{"compound": "bare Mo(110) surface", "system": "surface Mo atom (bonded to 10 Mo, and to Cl of the adsorbate; level with the adsorbate-free surface's top heavy atom; one of 4 alike) beside the adsorbed product of the step BCl3 → BCl2* + Cl*, coverage 0.89 per nm²", "method": "RPBE ΔSCF on r²SCAN+rVV10 geometries", "remark": "its lab check passed, but had no case like this; the product may have lower forms", "Mo 3d5/2 core-level binding energy (CLBE, Fermi-level reference, aligned to one measured peak) [eV]": 227.72, "XPS chemical shift of Mo 3d5/2 from the substrate component [eV]": -0.17}